Simulation summary

Ru₂Ir₃Co (space group Amm2) by SevenNet-0 (machine-learned potential) => lowest zone-centre optic mode frequency (negative when imaginary) 38.75 cm⁻¹
NiAuAg₃In (space group P-6m2) by PET-OMat-S (machine-learned potential) => lowest zone-centre optic mode frequency (negative when imaginary) -34.81 cm⁻¹
ZrTaSTe3 (space group P3m1), +1.5% biaxial strain in the (0001) plane by optB88-vdW => DOS within ~0.2 eV of EF 0.702 states/eV per atom, E_strain 3.385 meV/atom, average in-plane stress (σxx + σyy)/2 (tensile > 0) 1.450 GPa
Ba2LaCoO6 (space group Fm-3m), -1% biaxial strain in the (001) plane by GAM => magnetization M 0.20 μB per atom